Calculated properties

- bilayer of WSSe (S-W-Se from the bottom) on MoSSe (S-Mo-Se from the bottom) in AbA CbC stacking, atomic planes listed from the bottom, A/B/C for anions, layers strained to share one in-plane unit cell: optB86b-vdW (remark: not checked against measurements; sensitive to the choice of valence shells) energy relative to AbA BaB stacking 19.69 meV per unit cell, interlayer spacing between the facing atomic planes 3.214 Å
- monolayer MoSSe (S-Mo-Se from bottom to top) on monolayer WSe2 with AbA CbC stacking, atomic planes listed from the bottom, A/B/C for anions, layers strained to share one in-plane unit cell: RPA@PBEsol on r2SCAN+rVV10 geometries (remark: not checked against measurements; sensitive to the layer spacing, which this method didn't relax) energy relative to AbA BaB stacking 16.92 meV per unit cell